## K2CeO3 in C2/m
r²SCAN results
formation energy: -2.64 eV/atom

## rhombohedral BiNi7S16 in R-3, no. 148
r²SCAN results
formation energy: -0.33 eV/atom

## HfBr in R-3m
r²SCAN results
formation energy: -1.10 eV/atom

## tetragonal CuCd2GaSe4 in I-42m, no. 121
HSE06+D3 results
formation energy: -0.62 eV/atom

## trigonal Pb2Bi2Te5 in P-3m1, no. 164
vdW-DF3-opt2 results
formation energy: -0.29 eV/atom
lab value: formation enthalpy -225 kJ/mol

## BaRhHf7O16 in P1
r²SCAN0 results
formation energy: -3.51 eV/atom

## triclinic PbV12O30 in P1, no. 1
r²SCAN+U results
formation energy: -2.28 eV/atom

## Mo3Ir in Pm-3n
r²SCAN results
formation energy: -0.10 eV/atom

## tetragonal LiTb2Pd5 in I4/mmm, no. 139
r²SCAN results
formation energy: -0.85 eV/atom

## chalcopyrite LiInTe2
HSE06 results
formation energy: -0.77 eV/atom

## hexagonal ScRhGe in P-62m, no. 189
r²SCAN results
formation energy: -1.06 eV/atom

## monoclinic BiIn2GaS6 in P2_1/m, no. 11
r²SCAN+rVV10 results
formation energy: -0.72 eV/atom

## hexagonal Zr10Sn3Sb3 in P-62m, no. 189
r²SCAN+rVV10 results
formation energy: -0.74 eV/atom

## K2SiN2 in Ibam
r²SCAN results
formation energy: -0.71 eV/atom

## orthorhombic TlEr3Te2 in Immm, no. 71
r²SCAN+rVV10 results
formation energy: -1.20 eV/atom

## tetragonal ZrPd4Au4 in I4/mmm, no. 139
r²SCAN results
formation energy: -0.41 eV/atom

## monoclinic Cu2ZnSiTe2Se2 in C2, no. 5
r²SCAN+rVV10 results
formation energy: -0.33 eV/atom

## tetragonal ordered Cd0.25Zn0.75Te in I-42m, no. 121
r²SCAN results
formation energy: -0.56 eV/atom

## rhombohedral Mg24Zn8Te31Se in R3m, no. 160
HSEsol results
formation energy: -0.90 eV/atom

## monoclinic fergusonite LuNbO4
r²SCAN+rVV10 results
formation energy: -3.49 eV/atom

## orthorhombic CoPSe in Pbca, no. 61
r²SCAN+rVV10 results
formation energy: -0.51 eV/atom

## Mg6TiO8 in Fm-3m
r²SCAN+rVV10 results
formation energy: -3.08 eV/atom

## orthorhombic Cu2PSe3 in Imm2, no. 44
r²SCAN+rVV10 results
formation energy: -0.14 eV/atom

## cubic MgZr16As15 in Im-3m, no. 229
r²SCAN results
formation energy: -1.16 eV/atom